Calculated properties

Calculations on a Ga atom (bonded to 5 O; to 4 O without the defect; 2.63 Å from the defect) at interstitial H (charge +1; as a hydroxyl; nearest metals Ga at 2.6 Å, Zn at 2.7 Å, In at 2.7 Å, In at 3.0 Å and In at 3.0 Å) in InGaZnO$_4$ quenched into the amorphous state at 270 K ps⁻¹ with r2SCAN (remark: not checked against measurements; a learned potential made the glass; includes a lasting rearrangement of the glass; without the cell's charged background, about 0.2 eV higher per unit of positive charge; with the core hole its sign may differ) yield an initial-state Ga 1s binding-energy shift (relative to its element's mean in the defect-free film) of 0.32 eV and an initial-state Ga 1s binding-energy shift (relative to the same atom without the defect) of 0.09 eV.